{"compound": "CaAl2O4", "space_group": "P21/m", "system": "H substituting for O (site 3 of 4), 6.25% H", "method": "HLE17", "remark": "doubtful", "calculated E_LUMO − E_HOMO [eV]": 1.242}
{"compound": "Sr2Au6Ge3", "space_group": "P31m", "system": "neutral Sr vacancy, 33-atom cell, from the pure elements", "method": "r2SCAN", "remark": "doubtful", "E_f [eV]": 3.56}
{"compound": "cubic AlCrFeHf", "space_group": "F-43m", "system": "neutral hafnium vacancy, supercell size: 32 atoms, reference: pure elements", "method": "r2SCAN", "remark": "doubtful", "E_f [eV]": 2.89}
{"compound": "orthorhombic Al2RhRu3Ti2", "space_group": "Pmm2", "system": "neutral rhodium vacancy, 32-atom simulation cell", "method": "r2SCAN", "mean radial displacement of the defect's first coordination shell (positive outward) [Å]": -0.027, "displacement d_max of the most displaced host atom [Å]": 0.059}
{"compound": "CdI2", "space_group": "P-3m1", "system": "Cl substituting for I (site 2 of 5), 1 in 30", "method": "HSE06+D3(BJ)", "remark": "doubtful: it includes the strain energy of another functional's geometry", "substitution energy [eV]": -0.33}
{"compound": "tetragonal Mo2Ta3W (1 0 1) surface", "space_group": "P4/mmm", "system": "12.1 Å slab", "method": "SOGGA", "workfunction [eV]": 3.87}
{"compound": "Hf2Ni4ZnAl", "space_group": "P-3m1", "system": "(11-20) surface, 10.1 Å film", "method": "r2SCAN", "workfunction [eV]": 4.43}
{"compound": "orthorhombic Se2SnZn", "space_group": "Pmmn", "system": "neutral selenium vacancy (4-fold site), supercell size: 32 atoms, reference: pure elements", "method": "r2SCAN", "E_f [eV]": 2.99}
{"compound": "rhombohedral C4NbTa2V", "space_group": "R-3m", "method": "PBEsol", "lowest zone-center optical phonon frequency (negative if imaginary) [cm-1]": 99.47}
{"compound": "rhombohedral CoNi5Pd", "space_group": "R3m", "method": "PET-OMat-S (machine-learned potential)", "remark": "without LO-TO splitting", "highest optical phonon frequency at Γ [cm-1]": 285}
{"compound": "monoclinic BiSb3Se4Te2", "space_group": "Cm", "system": "nanosheet, 3 layers thick", "method": "rVV10", "calculated E_g [eV]": 0.38}
{"compound": "SrPd2ZnGa", "space_group": "I-4m2", "system": "neutral Zn vacancy, 25-atom cell, from the pure elements", "method": "PBEsol", "E_f [eV]": 1.09}
{"compound": "monoclinic Bi2CaO8Ru", "space_group": "P2/m", "system": "neutral bismuth vacancy, supercell size: 24 atoms, reference: pure elements", "method": "MACE-MPA-0 (machine-learned potential)", "remark": "doubtful", "E_f [eV]": 5.73}
{"compound": "triclinic CdHg6Te7", "space_group": "P1", "system": "neutral mercury vacancy (site 2 of 6), supercell size: 28 atoms, reference: pure elements", "method": "PBEsol", "E_f [eV]": 1.52}
{"compound": "rhombohedral FIrS", "space_group": "R3m", "system": "iodine incorporated on the sulfur sublattice, 1 out of 16", "method": "rVV10", "net spin magnetisation per cell [μB]": 0.991, "maximum site-projected spin moment [μB]": 0.135}
{"compound": "monoclinic Pt3S4Te2 (1 1 0) surface", "space_group": "C2/m", "system": "11.3 Å slab", "method": "PBEsol", "specific surface energy [J/m2]": 1.11}
{"compound": "tetragonal Al2MgSe4", "space_group": "I-42m", "method": "PBEsol", "bulk modulus B_0 [GPa]": 39}
{"compound": "orthorhombic AsMg2N3", "space_group": "Cmc21", "system": "selenium incorporated on the nitrogen sublattice (next to 1 As), 1 out of 24", "method": "PBEsol", "remark": "doubtful: the cell isn't fully relaxed", "net spin magnetisation per cell [μB]": 0.667, "maximum site-projected spin moment [μB]": 0.104}
{"compound": "AlHfNbO6", "space_group": "P42nm", "method": "r2SCAN", "formation enthalpy [eV/atom]": -3.27}
{"compound": "V4GaGe", "space_group": "P4/mmm", "method": "HSE06", "density of states within about 0.4 eV of the Fermi energy [states/eV per atom]": 0.433}
{"compound": "trigonal Pt2S2Se4Ti", "space_group": "P-3m1", "system": "neutral platinum-on-titanium antisite, 36-atom simulation cell", "method": "rVV10", "remark": "doubtful: the average over energy may be far from the value at the Fermi level itself, and can even change the other way", "density of states within about 0.4 eV of the Fermi energy [states/eV per atom]": 0.328}
{"compound": "monoclinic Ca3Sr2Zn2", "space_group": "C2/m", "method": "PBEsol", "lowest zone-center optical phonon frequency (negative if imaginary) [cm-1]": 52.97}
{"compound": "orthorhombic AlPt5Zn2", "space_group": "Pbam", "method": "r2SCAN", "density of states within about 0.4 eV of the Fermi energy [states/eV per atom]": 0.351}
{"compound": "triclinic As2AuF12", "space_group": "P-1", "system": "oxygen incorporated on the fluorine sublattice (site 5 of 6), 1 out of 24", "method": "HSE06+D3(BJ)", "remark": "doubtful: it includes the strain energy of another functional's geometry", "substitution energy [eV]": 1.63}